| Crystal | Symmetry | System | Functional | Remark | Result |
|---|---|---|---|---|---|
| bare W(110) surface | - | B atom (bonded to 3 F, and to 3 W of the surface) of intact adsorbed BF3, adsorption density 0.88 nm⁻² | PBEsol ΔSCF on r2SCAN+rVV10 geometries | not checked against measurements | shift in B 1s core ionisation energy (binding energy plus adsorbate-free surface work function) relative to boron attached to 3 F in BF3 gas -4.91 eV |
| 4H-SiC | P63mc | B on Si's site next to Ga on Si's site, 4H polytype, charge 0, on the Si site with 4 C at 1.89 to 1.90 Å, atom: B with 4 C at 1.63 to 2.10 Å, part of the defect | r2SCAN ΔSCF | such values missed their lab check, which had only other elements | B 1s binding energy minus that of boron substituting for silicon in charge state -1 0.57 eV; B 1s initial-state CLS vs. B_Si (q = -1) 0.64 eV; B 1s XPS shift due to final-state effects (referenced to boron substituting for silicon in the -1 charge state) -0.07 eV |
| clean m-HfO2(001) | - | B atom (bonded to 4 H and B; 1.8 Å above the adsorbate-free surface's top heavy atom) of intact adsorbed B2H6, adsorption density 0.95 nm⁻² | PBEsol ΔSCF on r2SCAN+rVV10 geometries | not checked against measurements; the surface is metastable, as it has a lower form; at best metastable, as a reacted form is lower; a bond of the surface opens | chemical shift ΔEb of the boron 1s binding energy relative to boron bonded to 4 hydrogen atoms and to boron in B2H6 vapour -0.59 eV |
| bare Co(0001) surface | - | B atom (in B2H5; bonded to 3 H and B, and to 3 Co of the surface) of the adsorbed product of the step B2H6 → H* + B2H5* (B2H6 dissociates at its B-H bond), adsorption density 1.19 nm⁻² | RPBE ΔSCF on r2SCAN+rVV10 geometries | not checked against measurements; the product may have lower forms | EB(B 1s) + Φ(adsorbate-free surface) − EB(B 1s, B bonded to 4 H and B in B2H6 gas) -2.42 eV |
| BN | F-43m | Be on B's site, charge -1, atom: B with 4 N at 1.52 to 1.58 Å, 2.5 Å from the defect | r2SCAN ΔSCF | such values missed their lab check, which had only other elements | B 1s core-electron binding energy shift (ΔCEBE) relative to the pristine lattice -0.78 eV; B 1s initial-state CLS vs. defect-free bulk -0.79 eV; screening contribution to the B 1s binding-energy shift with respect to the pristine crystal 0.01 eV |
| wurtzite BeO | P6_3mc, No. 186 | H–B complex (H_i–B_Be), charge -2, atom: B with 1 H at 1.13 Å, 2 O at 1.58 to 1.59 Å and 2 Be at 1.85 to 1.92 Å, part of the defect | r2SCAN ΔSCF | such values missed their lab check, which had only other elements | B 1s binding energy minus that of boron substituting for beryllium in charge state +1 -7.61 eV; B 1s initial-state CLS vs. B_Be (q = +1) -6.87 eV; B 1s XPS shift due to final-state effects (referenced to boron substituting for beryllium in the +1 charge state) -0.74 eV |